cubic Al3Se4 (space group P-43m), wavelength: 633, thickness: 10 by PBEsol -> a* -5, b* component in CIE L*a*b* color space -18, chroma C* 19, total solar absorptance of a smooth, flat surface 54 %, daylight transmittance at a film thickness of 10 nm 91 %, hyperbolic bandwidth 0.00 eV